Simulation summary

L12 NiFe3 [Pm-3m], (111) surface plane, 8.0 Å thick film / EAM (force field) / surface energy σ 1.40 J/m2
CrBr2 [P42/mnm], (001) surface, 3.7 Å film / HSE06 / largest single-site spin moment (m_max) 3.723 μB
trigonal IrPbCsH6 [P3m1] / r2SCAN0 / calculated widest DOS gap near the Fermi level E_F 3.954 eV / calculated highest occupied to lowest unoccupied eigenvalue gap 3.954 eV
rhombohedral Zn2Ca2SrSi2 [R-3m] / MACE-MPA-0 (machine-learned potential) / V/N 26.7 Å³ per atom